First-principles data

compound & space group & theory & DOS at the Fermi level [per eV per atom] \\
\hline
La2Mg4IrCu & Amm2 & r2SCAN meta-GGA & 0.49 \\
Pd$_4$HfMg$_3$ & I4/mmm, tetragonal & r2SCAN meta-GGA & 0.53 \\
InNi$_4$Sr$_2$Sb$_3$ & P$\bar{4}$m2, tetragonal & r2SCAN meta-GGA & 0.57 \\
CrV$_{14}$ & P4$_2$/mnm, tetragonal & r2SCAN meta-GGA & 0.71 \\